C15 Cr2Nb [Fd-3m]
functional: r²SCAN+rVV10
density of states within about 0.2 eV of the Fermi level: 0.988 states/eV per atom

CuPdLa2Ge2 [P-6m2], +0.8% strain applied along the [1-100] axis
functional: hybrid DFT (HSE06)
density of states within about 0.2 eV of the Fermi level: 0.361 states/eV per atom
energy relative to the unstrained cell: 0.437 meV/atom
uniaxial stress, positive in tension: 0.832 GPa

PdMoHf2 [Fm-3m]
functional: DFT (LDA)
density of states within about 0.2 eV of the Fermi level: 0.388 states/eV per atom
mean Fermi velocity: 4.883 10⁵ m/s
shear modulus (Hill average): 80.04 GPa
Young's modulus (Hill average): 210.6 GPa
elastic constant C11: 303.8 GPa
elastic constant C12: 133.5 GPa

Ti2TaAl5 [Pmmm]
functional: DFT (LDA)
density of states within about 0.2 eV of the Fermi level: 0.411 states/eV per atom

NbTi [Cmmm]
functional: DFT (LDA)
density of states within about 0.2 eV of the Fermi level: 1.616 states/eV per atom
mean Fermi velocity: 3.783 10⁵ m/s

Ru5Ga [Cmmm]
functional: DFT-PBEsol
density of states within about 0.2 eV of the Fermi level: 1.218 states/eV per atom
shear modulus (Hill average): 105.5 GPa
Young's modulus (Hill average): 280.9 GPa
Poisson's ratio (Hill average): 0.332
longitudinal speed of sound in a polycrystal: 5.978 km/s
transverse speed of sound in a polycrystal: 2.999 km/s

CuSr2O2F2 [I4/mmm]
functional: MS-B86bl
density of states within about 0.2 eV of the Fermi level: 0.099 states/eV per atom

BaIrRhB2 [I-4m2]
functional: DFT (r2SCAN)
density of states within about 0.2 eV of the Fermi level: 0.221 states/eV per atom
Drude plasma energy (mean over directions): 2.738 eV
Drude plasma energy (in the basal plane): 2.942 eV
Drude plasma energy (along c): 2.273 eV
resistivity times mean free path, ρλ (mean over directions): 32.56 10⁻¹⁶ Ω m²
resistivity times mean free path, ρλ (in the basal plane): 28.26 10⁻¹⁶ Ω m²

CuCo3Ta2 [R-3m], +2.25% shear, axes [0001] and [1-100]
functional: WC
density of states within about 0.2 eV of the Fermi level: 1.070 states/eV per atom
energy relative to the unstrained cell: 2.046 meV/atom
shear stress: 2.378 GPa

Ir2HfB2 [I4/mmm]
functional: DFT (LDA)
density of states within about 0.2 eV of the Fermi level: 0.257 states/eV per atom

ZnMoNbTi [P4mm], -1% strain applied along the [001] axis
functional: DFT (r2SCAN)
density of states within about 0.2 eV of the Fermi level: 0.801 states/eV per atom
mean Fermi velocity: 2.958 10⁵ m/s
energy relative to the unstrained cell: 0.753 meV/atom
uniaxial stress, positive in tension: -1.702 GPa

AgBrCl [P21/m], +1% uniaxial strain along [010]
functional: rVV10
density of states within about 0.2 eV of the Fermi level: 0.701 states/eV per atom
energy relative to the unstrained cell: 0.319 meV/atom
uniaxial stress, positive in tension: 0.393 GPa

MgPb2Sn2Se5 [R3m], on the lattice of MgCd2Sn2Se5
functional: DFT-PBEsol
density of states within about 0.2 eV of the Fermi level: 0.043 states/eV per atom

MoVZr [P3m1]
functional: DFT-PBEsol
density of states within about 0.2 eV of the Fermi level: 1.176 states/eV per atom
mean Fermi velocity: 3.226 10⁵ m/s
shear modulus (Hill average): 35.17 GPa
Young's modulus (Hill average): 98.51 GPa
elastic constant C11: 207.0 GPa
elastic constant C12: 174.7 GPa

RhW4 [I4/m]
functional: r²SCAN+SOC
density of states within about 0.2 eV of the Fermi level: 0.981 states/eV per atom

Pd5Ru [P-62m]
functional: hybrid DFT (HSE06)
density of states within about 0.2 eV of the Fermi level: 1.156 states/eV per atom

B1 TiC, +1% strain applied along the [111] axis
functional: DFT (r2SCAN)
density of states within about 0.2 eV of the Fermi level: 0.130 states/eV per atom
energy relative to the unstrained cell: 1.324 meV/atom
uniaxial stress, positive in tension: 4.355 GPa

Ti5Mg [P-6m2]
functional: DFT (LDA)
density of states within about 0.2 eV of the Fermi level: 1.084 states/eV per atom

AlIn3N2As2 [C2]
functional: DFT (LDA)
density of states within about 0.2 eV of the Fermi level: 0.039 states/eV per atom

NbMn [Pm-3m]
functional: r²SCAN+SOC
density of states within about 0.2 eV of the Fermi level: 0.295 states/eV per atom

YMg6Sr [P4/mmm]
functional: DFT (r2SCAN)
density of states within about 0.2 eV of the Fermi level: 0.748 states/eV per atom

RhCa2 [Fm-3m]
functional: DFT-PBEsol
density of states within about 0.2 eV of the Fermi level: 0.789 states/eV per atom
mean Fermi velocity: 3.887 10⁵ m/s
shear modulus (Hill average): 15.92 GPa
Young's modulus (Hill average): 42.62 GPa
elastic constant C11: 96.34 GPa
elastic constant C12: 17.82 GPa

Pd5ScSb [P4/mmm], same cell size and shape as ScPd5As
functional: DFT-PBEsol
density of states within about 0.2 eV of the Fermi level: 0.165 states/eV per atom

HfTe [P-6m2], under 2 GPa
functional: DFT (r2SCAN)
density of states within about 0.2 eV of the Fermi level: 0.108 states/eV per atom